Simulation summary

We ran transition-state theory on r2SCAN+rVV10 on pentakis(dimethylamido)tantalum adsorbed on a full inhibitor layer of acetic acid (bound by AcOH + OH* → C2H3O2* + H2O; 3.4 per nm²), less one molecule per cell, on amorphous SiO2 with 4.1 OH per nm² (1.45 nm² cell) (remark: not checked against measurements; one patch of a glass that a learned potential made; the slab has a lower form; with estimated vibrations) and found that its activation energy for molecular desorption from the Arrhenius equation at 250 °C is 0.70 eV, its log10(ν_des / s⁻¹) for desorption of the intact molecule at 250 °C is 19.6, its base-10 logarithm of the rate constant for desorption of the intact molecule in s⁻¹ at 150 °C is 11.3 and its base-10 logarithm of the rate constant for desorption of the intact molecule in s⁻¹ at 250 °C is 12.9.